Simulation summary

Formula & Space group & System & Functional & Result \\
\hline
Ba$_{2}$ZrTe$_{2}$Se$_{2}$ & #55 & - & r2SCAN+rVV10 & magnetic moment 0.00 μB per atom \\
ScZrTiB$_{6}$ & #183 & - & r2SCAN meta-GGA & incompressibility 230 GPa \\
iron monotelluride & #194 & double counting: fixed, bands: r2scan, kelvin: 600 & r2SCAN+DMFT at 600 K with a fixed double counting, paramagnetic, with an assumed rate for phonons & electrical resistivity at 600 K from dynamical mean-field theory 146 μΩ cm \\
Zr$_{6}$CCl$_{12}$ & #148 & - & r2SCAN meta-GGA & shear elastic modulus 21 GPa; Young's modulus 50 GPa \\
ordered Hf$_{0.5}$Zr$_{0.5}$C & #166 & spin-orbit: if heavy & the bands' velocities (r2SCAN, with PBEsol's spin-orbit correction) & Drude plasma energy at the r2SCAN level, with any correction for the spin-orbit interaction 3.29 eV \\
WBO$_{3}$ & #176 & - & r2SCAN+U & Λ$_{50}$ (r2SCAN+U phonon BTE, 300 K) 52.0 nm; four-phonon scattering fraction for heat-carrying modes at 300 K from the Boltzmann transport equation with r2SCAN+U 14.0 % \\
Sr$_{6}$PbFe$_{4}$O$_{10}$Cl$_{6}$ & #115 & - & r2SCAN+U & incompressibility 53 GPa \\
CuAl$_{3}$As$_{2}$Te$_{2}$ & #115 & - & r2SCAN meta-GGA & magnetic moment 0.00 μB per atom \\